Formula & Symmetry & Theory & Remark & CBM effective mass [m0] \\
\hline
HgZn2SSe2 & I-4m2 & TASK & - & 0.14 \\
Bi4S5Se & C2/m & SCAN & doubtful & 0.18 \\
Cd2SnPbP4 & I-4 & HSEsol & - & 0.05 \\
orthorhombic ordered Sr0.5Ca0.5Mg2AsP & Cmmm & TPSS & - & 0.28 \\
cubic ordered CuI0.25Cl0.75 & P-43m & GFN1-xTB (tight binding) & - & 0.34 \\
Cd4ZnHgS4Se2 & Cm & GGA-PBEsol & - & 0.08 \\
triclinic Zr2PdS6 & P-1 & GGA-PBEsol & - & 0.36 \\
monoclinic In8Ga4Sb5P7 & C2 & HISS+SOC & - & 0.07 \\
orthorhombic Sc3InCr2O12 & Amm2 & LAK & - & 1.52 \\
monoclinic MgZn5O6 & C2/m & DFT-LDA & - & 0.21 \\
triclinic CaPb2O5 & P-1 & GGA-PBEsol & - & 0.32 \\
ScSCl & Pmmn & HSE06+D3 & - & 0.82 \\